Computed values

Compound & Space group & System & Functional & Result \\
\hline
monoclinic YAlTaNbO8 & P2, No. 3 & +1% [010] uniaxial strain & SevenNet-0 (machine-learned potential) & energy relative to the unstrained cell 0.450 meV/atom; uniaxial stress, positive in tension 1.216 GPa \\
tetragonal ordered Sn0.3Si0.7 & I-4m2, No. 119 & -0.75% [001] uniaxial strain & PET-OMAD-S (machine-learned potential) & energy relative to the unstrained cell 0.306 meV/atom; uniaxial stress, positive in tension -0.512 GPa \\
ZnSiN2 & P3m1 & +3% biaxial strain in the (11-20) plane & DFT-PBE & energy relative to the unstrained cell 19.59 meV/atom; mean in-plane stress, positive in tension 9.316 GPa \\
hexagonal Sn6SiO8 & P6_3mc, No. 186 & (0001) plane strained biaxially by -0.8% & DFT-PBEsol & energy relative to the unstrained cell 0.828 meV/atom; mean in-plane stress, positive in tension -0.716 GPa \\